r2SCAN+rVV10 gives a-Sn0.06Ge0.2Sb0.31Te0.43 (remark: a learned potential made the glass) a dens. of 5.817 g/cm³, a Young modulus of 26.7 GPa, a mean coordination number of 2.91, a mean bond distance of 2.821 Å and a formation energy of 0.0350 eV atom⁻¹.
a learned potential gives a-Ge0.4Si0.06Sb0.14Se0.204S0.196 a dens. of 4.286 g/cm³, an atomic number density of 36.78 atoms/nm³ and a mean coordination number of 3.112.
r2SCAN+rVV10 predicts that a-Ge0.16Te0.84 (remark: a learned potential made the glass) has a dens. of 5.526 g/cm³, a Young modulus of 19.1 GPa, a mean coordination number of 2.47, a mean bond distance of 2.741 Å and a formation energy of 0.0912 eV atom⁻¹.
r2SCAN+rVV10 gives a-Al0.94Si0.06O1.53 (remark: a learned potential made the glass) a dens. of 3.186 g/cm³, a Young modulus of 162 GPa, a cation coordination number (mean) of 4.68, a mean bond distance of 1.810 Å and a formation energy of -3.21 eV atom⁻¹.
r2SCAN+rVV10 gives amorphous silicon yttrium oxynitride (Y/(Si+Y) = 0.3, N/(N+O) = 0.31) (remark: a learned potential made the glass) a dens. of 3.547 g/cm³, a Young modulus of 116 GPa, a cation coordination number (mean) of 4.71, a mean bond distance of 1.944 Å and a formation energy of -2.60 eV atom⁻¹.
r2SCAN+rVV10 gives a-Sn0.69In0.31O1.84 (remark: a learned potential made the glass) a dens. of 6.667 g/cm³, a Young modulus of 125 GPa, a cation coordination number (mean) of 5.84, a mean bond distance of 2.095 Å and a formation energy of -1.76 eV atom⁻¹.
r2SCAN+rVV10 gives a-Ti0.59Zr0.22Hf0.19O2 (remark: a learned potential made the glass) a dens. of 5.421 g/cm³, a Young modulus of 144 GPa, a cation coordination number (mean) of 6.06, a mean bond distance of 2.025 Å and a formation energy of -3.48 eV atom⁻¹.
r2SCAN+rVV10 gives a-Ge0.34Te0.26Se0.3S0.1 (remark: a learned potential made the glass) a dens. of 4.570 g/cm³, a Young modulus of 20.9 GPa, a mean coordination number of 2.70, a mean bond distance of 2.473 Å and a formation energy of -0.106 eV atom⁻¹.
r2SCAN+rVV10 predicts that a-Zr0.7Al0.3O1.85 (remark: a learned potential made the glass) has a dens. of 4.936 g/cm³, a Young modulus of 144 GPa, a cation coordination number (mean) of 6.02, a mean bond distance of 2.057 Å and a formation energy of -3.54 eV atom⁻¹.
r2SCAN+rVV10 predicts that a-Ta0.75Mg0.25O2.125 (remark: a learned potential made the glass) has a dens. of 7.223 g/cm³, a Young modulus of 111 GPa, a cation coordination number (mean) of 5.66, a mean bond distance of 1.994 Å and a formation energy of -3.04 eV atom⁻¹.
a learned potential predicts that amorphous Si17Se83 has a dens. of 3.599 g/cm³, an atomic number density of 30.82 atoms/nm³ and a mean coordination number of 2.342.
r2SCAN+rVV10 gives a-Ge0.26As0.38Se0.36 (remark: a learned potential made the glass) a dens. of 4.586 g/cm³, a Young modulus of 24.8 GPa, a mean coordination number of 2.90, a mean bond distance of 2.445 Å and a formation energy of -0.0468 eV atom⁻¹.
r2SCAN+rVV10 gives a-Ti0.56Nb0.44O2.22 (remark: a learned potential made the glass) a dens. of 4.153 g/cm³, a Young modulus of 89.5 GPa, a cation coordination number (mean) of 5.58, a mean bond distance of 1.941 Å and a formation energy of -3.07 eV atom⁻¹.
r2SCAN+rVV10 predicts that a-Y0.86Nb0.14O1.64 (remark: a learned potential made the glass) has a dens. of 5.129 g/cm³, a Young modulus of 115 GPa, a cation coordination number (mean) of 6.23, a mean bond distance of 2.249 Å and a formation energy of -3.69 eV atom⁻¹.
r2SCAN+rVV10 gives a-Hf0.54Si0.46O2 (remark: a learned potential made the glass) a dens. of 5.881 g/cm³, a Young modulus of 97.5 GPa, a cation coordination number (mean) of 5.11, a mean bond distance of 1.927 Å and a formation energy of -3.32 eV atom⁻¹.
r2SCAN+rVV10 gives a-Ga–In–Te (20 at.% Ga, 20 at.% In and 60 at.% Te) (remark: a learned potential made the glass) a dens. of 5.559 g/cm³, a Young modulus of 28.8 GPa, a mean coordination number of 3.30, a mean bond distance of 2.775 Å and a formation energy of -0.311 eV atom⁻¹.
r2SCAN+rVV10 predicts that a-Ge0.2As0.19Se0.37S0.24 (remark: a learned potential made the glass) has a dens. of 3.744 g/cm³, a Young modulus of 17.8 GPa, a mean coordination number of 2.59, a mean bond distance of 2.348 Å and a formation energy of -0.158 eV atom⁻¹.
r2SCAN+rVV10 predicts that a-As0.08Te0.58S0.34 (remark: a learned potential made the glass) has a dens. of 4.760 g/cm³, a Young modulus of 18.3 GPa, a mean coordination number of 2.24, a mean bond distance of 2.577 Å and a formation energy of 0.103 eV atom⁻¹.
r2SCAN+rVV10 gives a-Sn0.13Se0.87 (remark: a learned potential made the glass) a dens. of 4.480 g/cm³, a Young modulus of 14.1 GPa, a mean coordination number of 2.28, a mean bond distance of 2.461 Å and a formation energy of -0.0532 eV atom⁻¹.
r2SCAN+rVV10 predicts that a-Ga0.39In0.34Sn0.27O1.64 (remark: a learned potential made the glass) has a dens. of 6.285 g/cm³, a Young modulus of 119 GPa, a cation coordination number (mean) of 5.36, a mean bond distance of 2.040 Å and a formation energy of -1.86 eV atom⁻¹.
r2SCAN+rVV10 predicts that amorphous Zr50Ta28Nb22 oxide (remark: a learned potential made the glass) has a dens. of 5.976 g/cm³, a Young modulus of 98.0 GPa, a cation coordination number (mean) of 6.13, a mean bond distance of 2.061 Å and a formation energy of -3.27 eV atom⁻¹.
r2SCAN+rVV10 gives a-La0.49Si0.23Zr0.16Sc0.12O1.695 (remark: a learned potential made the glass) a dens. of 5.187 g/cm³, a Young modulus of 94.4 GPa, a cation coordination number (mean) of 6.17, a mean bond distance of 2.269 Å and a formation energy of -3.60 eV atom⁻¹.
r2SCAN+rVV10 gives a-Ge0.18Sb0.26Se0.56 (remark: a learned potential made the glass) a dens. of 4.935 g/cm³, a Young modulus of 20.5 GPa, a mean coordination number of 2.67, a mean bond distance of 2.551 Å and a formation energy of -0.166 eV atom⁻¹.
r2SCAN+rVV10 predicts that amorphous As30Sb20S26Se24 (remark: a learned potential made the glass) has a dens. of 4.325 g/cm³, a Young modulus of 17.9 GPa, a mean coordination number of 2.54, a mean bond distance of 2.483 Å and a formation energy of -0.0815 eV atom⁻¹.
r2SCAN+rVV10 predicts that amorphous Sn38Zn33Hf29 oxide (remark: a learned potential made the glass) has a dens. of 7.175 g/cm³, a Young modulus of 122 GPa, a cation coordination number (mean) of 5.51, a mean bond distance of 2.060 Å and a formation energy of -2.33 eV atom⁻¹.
r2SCAN+rVV10 predicts that a-Al0.7Si0.3O1.65 (remark: a learned potential made the glass) has a dens. of 2.934 g/cm³, a Young modulus of 117 GPa, a cation coordination number (mean) of 4.43, a mean bond distance of 1.761 Å and a formation energy of -3.11 eV atom⁻¹.
r²SCAN predicts that Zr0.53Y0.25Ti0.22 amorphous alloy (remark: a learned potential made the glass) has a dens. of 5.560 g/cm³, a mean coordination number of 12.0, a mean bond distance of 3.229 Å and a formation energy of 0.181 eV atom⁻¹.
r2SCAN+rVV10 gives amorphous Hf58Ti36Si6 oxide (remark: a learned potential made the glass) a dens. of 7.235 g/cm³, a Young modulus of 137 GPa, a cation coordination number (mean) of 6.09, a mean bond distance of 2.039 Å and a formation energy of -3.53 eV atom⁻¹.
r2SCAN+rVV10 predicts that amorphous Zn78Ge22 oxide (remark: a learned potential made the glass) has a dens. of 5.229 g/cm³, a Young modulus of 82.2 GPa, a cation coordination number (mean) of 4.21, a mean bond distance of 1.940 Å and a formation energy of -1.62 eV atom⁻¹.
r2SCAN+rVV10 predicts that amorphous Ti67Ge33 oxide (remark: a learned potential made the glass) has a dens. of 3.840 g/cm³, a Young modulus of 78.0 GPa, a cation coordination number (mean) of 4.96, a mean bond distance of 1.877 Å and a formation energy of -2.75 eV atom⁻¹.
r2SCAN+rVV10 gives amorphous Ta76Al24 oxide (remark: a learned potential made the glass) a dens. of 6.672 g/cm³, a Young modulus of 90.7 GPa, a cation coordination number (mean) of 5.29, a mean bond distance of 1.924 Å and a formation energy of -3.05 eV atom⁻¹.
r2SCAN+rVV10 gives amorphous Hf51Ti30Y19 oxide (remark: a learned potential made the glass) a dens. of 7.094 g/cm³, a Young modulus of 132 GPa, a cation coordination number (mean) of 6.28, a mean bond distance of 2.110 Å and a formation energy of -3.64 eV atom⁻¹.